First-principles data

Formula & System & Theory & Remark & Result \\
\hline
Al vacancy close to the Al0.25Ga0.75N(0001)/Al2O3 interface & interface 1: Ga-polar Al0.25Ga0.75N(0001) against Al2O3, site 0.8 Å into Al0.25Ga0.75N with 3 N and 1 O neighbours & TASK & one site in one model; the defect moves or rebonds away from this site; includes a wider rearrangement of the stack; not converged with the cell's size; the same calculation in HSE06 missed its lab check & Fermi level position above the Al0.25Ga0.75N VBM where the stable charge state changes between +3 and +2 1.10 eV \\
Al_Si near the interface of the SiO2-capped polar faces of Al0.25Ga0.75N & interface 2, Al0.25Ga0.75N (000-1) (N face)/amorphous SiO2, d = 5.7 Å into the SiO2, site bonded to 4 O atoms & HSE06 & one site in one model; a metastable level; this method missed its lab check & Fermi level position above the Al0.25Ga0.75N VBM where the stable charge state changes between +1 and 0 0.45 eV; distance below the Al0.25Ga0.75N CBM of the Fermi level at which charge states +1 and 0 have equal formation energy 3.27 eV; (+1/0) charge transition level above the a-SiO2 VBM 1.28 eV; depth of the (+1/0) defect level below the conduction band edge of amorphous SiO2 6.20 eV \\